First-principles data

nitrided GeO2 on Ge(001), mean line of the regular Ge atoms inside the amorphous GeO2 in a stack by HSE06 ΔSCF (remark: one small model of the interface; includes this model's interface dipole) => difference of the Ge 2p binding energy from that of gaseous GeH4 (the solid's counted from the valence band maximum of Ge, and the gas's from the vacuum level) -5.17 eV
SiO2/Si0.75Ge0.25(001) stack with the Si0.75Ge0.25 coherently strained to silicon, mean line of the regular Ge atoms inside the Si0.75Ge0.25 in a stack by HSE06 ΔSCF (remark: one small model of the interface; the alloy is an ordered stand-in) => difference of the Ge 2p binding energy from that of gaseous GeH4 (the solid's counted from the valence band maximum of Si0.75Ge0.25, and the gas's from the vacuum level) -7.94 eV